Relaxed structures from a DFT study of Cd on Si's site at the perfect screw dislocation in Si (Fd-3m)

They can include metastable forms and reference structures, such as a clean host or a free molecule. Learned potentials proposed many of the starting structures, and made any amorphous part.

The defect in the dipole's cell (CdSi575), relaxed in r2SCAN:
576
Lattice="20.3435 -18.8596 1.9249 19.8426 18.8596 -1.9245 0 0 15.3992" pbc="T T T"
Si 28.891 9.816 -0.946
Si 13.288 8.959 -0.695
Si 26.655 9.082 -0.724
Si 13.282 6.604 -0.631
Si 15.507 9.766 -0.551
Si 24.412 13.011 -0.566
Si 17.765 5.874 -0.462
Si 24.437 5.932 -0.526
Si 19.975 9.038 -0.488
Si 22.195 9.846 -0.528
Si 15.507 12.124 -0.515
Si 22.189 12.204 -0.476
Si 19.983 6.682 -0.448
Si 17.724 12.931 -0.437
Si 17.792 3.52 -0.324
Si 17.698 15.286 -0.3
Si 19.91 16.106 -0.281
Si 15.735 0.361 -0.036
Si 39.042 0.38 0.03
Si 19.846 18.458 -0.031
Si 5.595 0.441 0.083
Si 28.793 0.52 0.325
Si 13.505 -2.812 0.355
Si 26.758 -2.687 0.411
Si 5.486 2.786 0.357
Si 34.519 3.465 0.406
Si 32.3 2.64 0.535
Si 11.32 -3.702 0.643
Si 7.718 3.508 0.603
Si 11.307 -6.02 0.72
Si 7.711 5.883 0.694
Si 29.127 -6.71 0.798
Si 30.016 6.669 0.86
Si 30.023 9.029 0.93
Si 9.056 -6.685 1.05
Si 9.926 6.651 1.04
Si 9.927 9.015 0.955
Si 31.372 -6.031 1.132
Si 31.298 -3.723 1.175
Si 27.761 6.013 1.177
Si 12.165 9.751 1.19
Si 25.546 9.853 1.25
Si 12.204 2.677 1.343
Si 27.746 3.696 1.253
Si 14.412 5.841 1.341
Si 25.545 12.217 1.309
Si 6.762 -2.664 1.383
Si 16.634 6.642 1.438
Si 23.324 6.71 1.411
Si 16.629 8.999 1.391
Si 23.319 9.067 1.38
Si 18.849 9.805 1.436
Si 14.388 12.905 1.4
Si 4.543 -3.486 1.508
Si 25.563 2.802 1.53
Si 14.426 3.483 1.487
Si 21.105 5.904 1.484
Si 18.84 12.161 1.483
Si 21.057 12.969 1.473
Si 33.488 -2.836 1.583
Si 10.284 -0.55 1.6
Si 18.917 2.734 1.634
Si 21.128 3.547 1.614
Si 21.027 15.323 1.615
Si 25.495 0.446 1.838
Si 33.41 -0.483 1.868
Si 16.782 -0.433 1.948
Si 23.334 -0.379 1.906
Si 35.655 0.339 1.946
Si 2.194 0.419 1.914
Si 12.404 0.353 1.877
Si 18.988 0.384 1.897
Si 6.674 -0.339 2.03
Si 19.151 -16.126 2.192
Si 21.364 -15.309 2.207
Si 21.282 -3.539 2.193
Si 16.832 -2.786 2.177
Si 23.494 -2.722 2.229
Si 21.346 -12.953 2.332
Si 19.09 -6.701 2.329
Si 21.309 -5.894 2.334
Si 14.62 -3.59 2.285
Si 27.916 -3.474 2.347
Si 35.642 2.691 2.282
Si 4.363 3.58 2.283
Si 16.88 -12.223 2.378
Si 23.565 -12.15 2.402
Si 16.876 -9.864 2.424
Si 23.565 -9.791 2.428
Si 19.098 -9.058 2.376
Si 14.633 -5.944 2.417
Si 14.656 -13.03 2.474
Si 25.79 -6.627 2.478
Si 10.154 -2.773 2.51
Si 12.414 -9.09 2.627
Si 25.786 -8.983 2.557
Si 12.418 -6.742 2.631
Si 28.024 -5.83 2.635
Si 8.813 2.867 2.649
Si 31.152 3.476 2.583
Si 31.154 5.844 2.711
Si 8.71 0.562 2.929
Si 28.799 0.587 2.876
Si 28.894 9.829 2.909
Si 7.935 -5.866 3.042
Si 11.06 5.849 3.034
Si 32.519 -6.759 3.107
Si 28.894 2.894 3.098
Si 7.946 -3.497 3.158
Cd 30.218 -2.692 3.247
Si 11.061 3.482 3.176
Si 13.286 6.63 3.226
Si 26.664 6.718 3.168
Si 13.282 8.991 3.163
Si 26.663 9.075 3.153
Si 24.44 5.935 3.333
Si 15.508 9.777 3.3
Si 22.193 9.839 3.319
Si 15.504 12.133 3.338
Si 24.408 13.001 3.273
Si 17.759 5.867 3.386
Si 19.978 6.676 3.398
Si 19.972 9.033 3.359
Si 22.187 12.197 3.371
Si 17.721 12.94 3.416
Si 34.706 -3.598 3.467
Si 3.393 -2.716 3.49
Si 15.566 2.695 3.468
Si 17.781 3.51 3.521
Si 24.457 3.581 3.457
Si 36.92 -2.785 3.561
Si 22.248 2.768 3.56
Si 17.692 15.297 3.554
Si 19.903 16.109 3.573
Si 26.761 -0.328 3.705
Si 3.24 -0.376 3.828
Si 20.105 -0.402 3.85
Si 36.864 -0.431 3.807
Si 15.605 0.353 3.822
Si 22.295 0.417 3.823
Si 39.074 0.385 3.848
Si 19.828 18.46 3.842
Si 13.38 -0.461 3.925
Si 32.453 0.348 3.932
Si 5.405 0.439 3.901
Si 22.496 -16.09 4.104
Si 18.02 -15.354 4.149
Si 17.954 -3.571 4.115
Si 20.166 -2.755 4.089
Si 17.975 -5.925 4.248
Si 24.675 -3.479 4.205
Si 13.49 -2.805 4.203
Si 5.474 2.798 4.207
Si 18.004 -12.993 4.281
Si 24.694 -12.924 4.329
Si 20.225 -12.182 4.266
Si 20.223 -9.823 4.302
Si 22.447 -9.015 4.338
Si 15.757 -6.727 4.328
Si 22.448 -6.655 4.28
Si 26.922 -2.661 4.272
Si 34.521 3.494 4.268
Si 13.539 -12.242 4.444
Si 15.758 -9.084 4.364
Si 24.675 -5.841 4.367
Si 30.302 -0.395 4.391
Si 32.302 2.686 4.423
Si 26.917 -12.136 4.495
Si 13.54 -9.889 4.505
Si 26.923 -9.777 4.5
Si 11.258 -3.526 4.457
Si 7.659 3.69 4.487
Si 29.161 -6.629 4.647
Si 11.266 -5.901 4.556
Si 7.673 6.01 4.557
Si 29.152 -9.002 4.736
Si 30.021 6.651 4.702
Si 9.933 9.043 4.797
Si 30.021 9.015 4.773
Si 9.051 -6.667 4.908
Si 9.924 6.681 4.878
Si 31.418 -5.954 4.995
Si 27.804 5.889 5.049
Si 12.163 9.787 5.056
Si 25.531 9.875 5.096
Si 31.593 -3.632 5.188
Si 6.77 -2.695 5.202
Si 12.214 2.647 5.22
Si 27.812 3.517 5.152
Si 14.412 5.827 5.187
Si 16.63 8.997 5.239
Si 23.313 9.069 5.231
Si 25.53 12.228 5.162
Si 4.549 -3.502 5.345
Si 14.434 3.465 5.339
Si 21.099 5.907 5.332
Si 16.634 6.638 5.288
Si 23.316 6.712 5.261
Si 18.851 9.804 5.285
Si 18.846 12.162 5.33
Si 14.392 12.915 5.261
Si 21.064 12.973 5.321
Si 8.689 0.533 5.449
Si 25.582 2.789 5.382
Si 33.722 -2.787 5.463
Si 18.909 2.735 5.479
Si 21.12 3.552 5.46
Si 21.038 15.329 5.461
Si 6.571 -0.371 5.734
Si 16.78 -0.438 5.748
Si 33.674 -0.426 5.744
Si 18.968 0.383 5.721
Si 25.692 0.445 5.657
Si 23.469 -0.371 5.752
Si 2.193 0.416 5.812
Si 35.837 0.378 5.797
Si 12.299 0.322 5.871
Si 19.164 -16.123 6.033
Si 21.377 -15.312 6.05
Si 21.304 -3.529 6.04
Si 16.826 -2.788 6.015
Si 14.615 -3.596 6.128
Si 23.526 -2.715 6.08
Si 35.684 2.717 6.124
Si 4.358 3.576 6.138
Si 21.357 -12.955 6.178
Si 16.886 -12.209 6.23
Si 19.103 -9.048 6.227
Si 19.099 -6.692 6.18
Si 21.321 -5.884 6.183
Si 14.664 -13.009 6.334
Si 23.576 -12.15 6.25
Si 16.881 -9.852 6.275
Si 23.573 -9.793 6.277
Si 25.801 -6.641 6.332
Si 14.632 -5.95 6.257
Si 28.055 -3.487 6.349
Si 12.408 -9.089 6.449
Si 25.801 -9.005 6.403
Si 12.409 -6.732 6.433
Si 8.821 2.757 6.354
Si 28.028 -5.851 6.516
Si 10.16 -2.883 6.503
Si 31.126 3.483 6.462
Si 31.137 5.852 6.57
Si 10.265 -0.577 6.777
Si 30.373 -0.526 6.806
Si 28.891 9.815 6.752
Si 7.917 -5.862 6.899
Si 30.296 -2.852 6.94
Si 11.042 5.85 6.87
Si 32.508 -6.712 6.985
Si 7.913 -3.496 7.037
Si 11.029 3.481 6.994
Si 26.652 6.73 6.971
Si 13.287 8.966 6.998
Si 26.655 9.078 6.976
Si 28.916 2.763 7.103
Si 13.281 6.609 7.064
Si 15.507 9.769 7.149
Si 24.411 13.01 7.134
Si 17.765 5.874 7.237
Si 24.439 5.928 7.174
Si 19.975 9.039 7.212
Si 22.195 9.847 7.172
Si 15.508 12.126 7.188
Si 22.188 12.205 7.225
Si 3.412 -2.719 7.332
Si 15.583 2.699 7.324
Si 24.452 3.573 7.3
Si 19.983 6.682 7.251
Si 17.726 12.933 7.266
Si 34.78 -3.594 7.373
Si 22.24 2.767 7.399
Si 17.792 3.52 7.374
Si 17.728 15.287 7.422
Si 19.929 16.107 7.431
Si 36.966 -2.777 7.453
Si 32.424 0.346 7.636
Si 22.287 0.413 7.624
Si 13.569 -0.455 7.741
Si 3.369 -0.375 7.685
Si 20.081 -0.404 7.674
Si 26.67 -0.365 7.705
Si 36.881 -0.427 7.708
Si 15.734 0.359 7.661
Si 39.067 0.392 7.725
Si 19.853 18.458 7.671
Si 5.594 0.441 7.781
Si 20.161 -2.754 7.928
Si 22.489 -16.089 7.964
Si 18.049 -15.33 7.994
Si 17.947 -3.565 7.958
Si 18.019 -12.977 8.128
Si 20.237 -12.174 8.111
Si 20.229 -9.819 8.149
Si 22.444 -6.66 8.131
Si 17.969 -5.921 8.095
Si 24.659 -3.501 8.063
Si 13.501 -2.813 8.051
Si 28.768 0.56 8.071
Si 5.486 2.786 8.055
Si 34.534 3.483 8.108
Si 24.692 -12.928 8.187
Si 15.754 -9.081 8.215
Si 22.45 -9.016 8.185
Si 15.748 -6.724 8.178
Si 24.668 -5.858 8.216
Si 26.886 -2.694 8.182
Si 32.316 2.669 8.245
Si 13.526 -12.228 8.298
Si 11.317 -3.702 8.341
Si 7.718 3.508 8.301
Si 26.908 -12.126 8.393
Si 13.525 -9.864 8.354
Si 26.913 -9.774 8.379
Si 11.306 -6.021 8.419
Si 7.711 5.883 8.391
Si 29.154 -6.666 8.511
Si 29.149 -9.03 8.598
Si 30.015 6.672 8.56
Si 30.022 9.031 8.629
Si 9.055 -6.685 8.748
Si 9.927 6.65 8.736
Si 9.928 9.013 8.651
Si 31.368 -5.897 8.871
Si 27.762 6.012 8.885
Si 12.164 9.753 8.88
Si 25.546 9.852 8.949
Si 31.362 -3.523 8.986
Si 12.203 2.676 9.039
Si 27.751 3.694 8.965
Si 14.413 5.834 9.032
Si 25.545 12.216 9.009
Si 6.759 -2.665 9.083
Si 16.633 6.641 9.136
Si 23.324 6.71 9.108
Si 16.629 8.998 9.091
Si 23.319 9.067 9.079
Si 18.848 9.804 9.137
Si 14.381 12.908 9.1
Si 4.54 -3.486 9.209
Si 25.566 2.797 9.232
Si 14.426 3.478 9.181
Si 21.105 5.903 9.182
Si 18.839 12.16 9.185
Si 21.056 12.968 9.175
Si 33.593 -2.799 9.26
Si 10.283 -0.551 9.299
Si 18.916 2.734 9.332
Si 21.127 3.547 9.311
Si 21.03 15.321 9.328
Si 25.495 0.436 9.536
Si 33.495 -0.455 9.564
Si 16.78 -0.434 9.645
Si 23.331 -0.38 9.607
Si 2.198 0.418 9.615
Si 12.403 0.352 9.575
Si 18.986 0.384 9.593
Si 35.713 0.364 9.642
Si 6.671 -0.341 9.73
Si 19.162 -16.116 9.89
Si 21.372 -15.302 9.905
Si 21.281 -3.54 9.886
Si 16.828 -2.786 9.869
Si 23.493 -2.723 9.921
Si 21.351 -12.948 10.031
Si 19.091 -6.699 10.027
Si 21.309 -5.893 10.03
Si 14.617 -3.59 9.98
Si 35.66 2.708 9.983
Si 4.362 3.574 9.982
Si 16.887 -12.214 10.077
Si 23.569 -12.146 10.101
Si 16.879 -9.858 10.123
Si 23.569 -9.788 10.127
Si 19.1 -9.055 10.074
Si 14.632 -5.944 10.114
Si 14.664 -13.016 10.175
Si 25.793 -6.626 10.189
Si 28.044 -3.491 10.239
Si 10.153 -2.774 10.21
Si 12.414 -9.09 10.327
Si 25.789 -8.982 10.26
Si 12.417 -6.741 10.33
Si 8.811 2.864 10.348
Si 31.153 3.489 10.284
Si 28.03 -5.86 10.371
Si 31.152 5.853 10.412
Si 8.707 0.559 10.628
Si 28.785 0.577 10.559
Si 28.893 9.83 10.609
Si 7.935 -5.866 10.741
Si 11.06 5.842 10.729
Si 32.512 -6.756 10.791
Si 28.903 2.883 10.813
Si 13.287 8.969 10.844
Si 7.946 -3.497 10.857
Si 30.245 -2.769 10.919
Si 11.06 3.477 10.873
Si 13.289 6.614 10.916
Si 26.661 6.721 10.87
Si 26.662 9.077 10.855
Si 24.438 5.936 11.032
Si 15.505 9.774 10.999
Si 22.193 9.838 11.019
Si 15.497 12.132 11.037
Si 24.409 13.001 10.972
Si 17.758 5.865 11.084
Si 19.977 6.675 11.097
Si 19.972 9.031 11.059
Si 22.188 12.195 11.071
Si 17.715 12.938 11.118
Si 34.713 -3.596 11.175
Si 3.395 -2.718 11.197
Si 15.564 2.695 11.166
Si 17.78 3.509 11.219
Si 24.453 3.582 11.153
Si 36.925 -2.787 11.273
Si 22.243 2.769 11.258
Si 17.675 15.293 11.268
Si 19.891 16.106 11.284
Si 26.75 -0.334 11.418
Si 3.237 -0.378 11.532
Si 20.097 -0.402 11.547
Si 36.88 -0.433 11.512
Si 15.605 0.353 11.52
Si 22.286 0.419 11.52
Si 13.379 -0.461 11.623
Si 5.403 0.434 11.603
Si 32.492 0.354 11.597
Si 39.084 0.384 11.553
Si 19.822 18.456 11.551
Si 22.495 -16.093 11.804
Si 18.034 -15.342 11.849
Si 17.943 -3.572 11.808
Si 20.149 -2.755 11.775
Si 17.972 -5.926 11.945
Si 24.626 -3.49 11.908
Si 13.49 -2.805 11.902
Si 30.371 -0.555 11.861
Si 5.47 2.792 11.908
Si 18.009 -12.986 11.981
Si 24.688 -12.933 12.028
Si 20.229 -12.18 11.966
Si 20.221 -9.823 12.001
Si 22.443 -9.019 12.037
Si 15.755 -6.727 12.027
Si 22.436 -6.661 11.98
Si 26.844 -2.669 12.01
Si 34.519 3.487 11.968
Si 13.54 -12.239 12.145
Si 15.758 -9.083 12.064
Si 24.657 -5.852 12.067
Si 32.296 2.681 12.115
Si 26.911 -12.154 12.195
Si 13.54 -9.887 12.206
Si 26.91 -9.8 12.201
Si 11.258 -3.527 12.156
Si 7.656 3.68 12.188
Si 11.267 -5.901 12.256
Si 7.668 5.997 12.257
Si 29.14 -9.051 12.445
Si 29.144 -6.693 12.36
Si 30.019 6.655 12.403
Si 9.928 9.01 12.5
Si 30.02 9.018 12.474
Si 9.051 -6.667 12.607
Si 9.921 6.655 12.581
Si 31.396 -6.035 12.698
Si 12.168 9.728 12.741
Si 31.405 -3.715 12.771
Si 27.802 5.892 12.75
Si 25.53 9.878 12.796
Si 6.774 -2.696 12.904
Si 12.214 2.646 12.92
Si 27.81 3.518 12.855
Si 14.411 5.826 12.887
Si 16.629 8.995 12.938
Si 23.313 9.068 12.93
Si 25.531 12.23 12.862
Si 4.554 -3.502 13.048
Si 14.434 3.465 13.039
Si 21.097 5.907 13.032
Si 16.633 6.636 12.987
Si 23.314 6.712 12.96
Si 18.851 9.803 12.984
Si 18.844 12.16 13.029
Si 14.375 12.901 12.96
Si 21.064 12.971 13.02
Si 33.583 -2.82 13.102
Si 8.69 0.531 13.15
Si 25.575 2.797 13.08
Si 18.906 2.735 13.178
Si 21.117 3.552 13.159
Si 21.037 15.328 13.162
Si 33.654 -0.461 13.427
Si 6.571 -0.372 13.435
Si 16.777 -0.436 13.449
Si 23.452 -0.368 13.45
Si 18.965 0.383 13.421
Si 25.675 0.456 13.357
Si 2.188 0.412 13.517
Si 35.82 0.356 13.492
Si 12.301 0.322 13.571
Si 19.165 -16.125 13.736
Si 21.261 -3.534 13.73
Si 16.825 -2.786 13.715
Si 21.376 -15.316 13.752
Si 14.615 -3.595 13.828
Si 23.463 -2.716 13.76
Si 35.671 2.698 13.823
Si 4.354 3.568 13.839
Si 21.353 -12.96 13.879
Si 16.883 -12.213 13.93
Si 19.098 -9.053 13.927
Si 19.089 -6.697 13.88
Si 21.307 -5.889 13.881
Si 14.661 -13.015 14.034
Si 23.572 -12.159 13.95
Si 16.877 -9.856 13.975
Si 23.563 -9.803 13.976
Si 25.778 -6.663 14.029
Si 14.632 -5.949 13.957
Si 27.983 -3.513 14.04
Si 12.408 -9.089 14.15
Si 25.789 -9.024 14.103
Si 12.409 -6.732 14.133
Si 8.822 2.754 14.056
Si 28.001 -5.881 14.209
Si 10.165 -2.883 14.204
Si 31.121 3.478 14.157
Si 31.134 5.849 14.268
Si 30.354 -0.604 14.389
Si 10.267 -0.578 14.478
Si 7.919 -5.862 14.6
Si 30.227 -2.921 14.604
Si 11.043 5.844 14.576
Si 32.521 -6.793 14.654
Si 7.918 -3.497 14.738
Si 11.03 3.476 14.698
Si 26.65 6.737 14.669
Si 28.915 2.746 14.798
Si 34.661 -3.605 15.044
Si 3.412 -2.719 15.032
Si 15.582 2.703 15.027
Si 24.447 3.578 15
Si 36.885 -2.79 15.143
Si 22.237 2.769 15.099
Si 32.38 0.308 15.298
Si 22.281 0.416 15.327
Si 13.57 -0.454 15.443
Si 3.369 -0.376 15.387
Si 20.077 -0.403 15.375
Si 36.846 -0.44 15.415
Si 26.656 -0.346 15.396
Si 20.153 -2.754 15.633
Si 22.485 -16.095 15.666
Si 18.038 -15.342 15.694
Si 17.942 -3.566 15.663
Si 24.57 -3.517 15.726
Si 18.012 -12.988 15.828
Si 20.23 -12.183 15.812
Si 20.221 -9.828 15.85
Si 22.429 -6.671 15.829
Si 17.967 -5.922 15.797
Si 24.685 -12.937 15.888
Si 15.752 -9.083 15.916
Si 22.441 -9.025 15.885
Si 15.747 -6.726 15.88
Si 24.648 -5.87 15.909
Si 13.524 -12.232 15.998
Si 26.9 -12.142 16.093
Si 13.524 -9.867 16.054
Si 26.9 -9.795 16.078
Si 29.135 -9.063 16.295
